Calculated properties

transition-state theory on optB88-vdW//r2SCAN+rVV10 predicts that MoCl5 adsorbed on a full inhibitor layer of butanethiol (bound by BuSH → C4H9S* + ½ H2; 5.7 per nm²), less one molecule per cell, on bare Ru(0001) surface (1.57 nm² of surface per supercell) (remark: not checked against measurements; it binds more strongly between the inhibitors; the adsorbed precursor is ionized, so this holds only at about one per cell; with estimated vibrations) has an Arrhenius activation energy of molecular desorption at 400 °C of 1.80 eV, a log10 of the first-order rate constant for molecular desorption in s⁻¹ at 250 °C of -0.5, a log10 of the first-order rate constant for molecular desorption in s⁻¹ at 400 °C of 3.4 and a log10 of the first-order rate constant for molecular desorption in s⁻¹ at 550 °C of 5.8. transition-state theory on optB88-vdW//r2SCAN+rVV10 predicts that MoCl5 adsorbed on a full inhibitor layer of butyltrihydroxysilane (bound by Si(nBu)(OH)3 + H* → SiC4H11O2* + H2O; 2.8 per nm²), less one molecule per cell, on amorphous SiO2 with 4.1 OH/nm² (1.45 nm² of surface per supercell) (remark: not checked against measurements; one patch of a glass that a learned potential made; the slab has a lower form; with estimated vibrations) has an Arrhenius activation energy of molecular desorption at 400 °C of 1.50 eV, a log10 of the first-order rate constant for molecular desorption in s⁻¹ at 250 °C of 4.2, a log10 of the first-order rate constant for molecular desorption in s⁻¹ at 400 °C of 7.4 and a log10 of the first-order rate constant for molecular desorption in s⁻¹ at 550 °C of 9.5. transition-state theory on rev-vdW-DF2//r2SCAN+rVV10 gives HfCl4 adsorbed on hydroxylated monoclinic HfO2(-111) slab with a terminal OH density of 2.3 nm⁻² and a bridging OH density of 2.3 nm⁻² (1.31 nm² of surface per supercell) (remark: not checked against measurements) an Arrhenius activation energy of molecular desorption at 250 °C of 2.37 eV, a log10 of the first-order rate constant for molecular desorption in s⁻¹ at 150 °C of -10.5, a log10 of the first-order rate constant for molecular desorption in s⁻¹ at 250 °C of -5.1, a log10 of the first-order rate constant for molecular desorption in s⁻¹ at 350 °C of -1.5 and a log10 of the first-order rate constant for molecular desorption in s⁻¹ at 450 °C of 1.1. transition-state theory on HSE06-D3(BJ)//r2SCAN+rVV10 gives Hf(NO3)4 adsorbed on a full inhibitor layer of acetic acid (bound by AcOH + NH2* → C2H3O2* + NH3; 4.3 per nm²), less one molecule per cell, on amorphous Si3N4 with 4.3 NH2 and 4.3 NH per nm² (1.16 nm² cell) (remark: not checked against measurements; one patch of a glass that a learned potential made; the slab has a lower form; with estimated vibrations) an Arrhenius activation energy of molecular desorption at 250 °C of 1.12 eV, a log10 of the first-order rate constant for molecular desorption in s⁻¹ at 150 °C of 7.0, a log10 of the first-order rate constant for molecular desorption in s⁻¹ at 250 °C of 9.6 and a log10 of the first-order rate constant for molecular desorption in s⁻¹ at 350 °C of 11.3.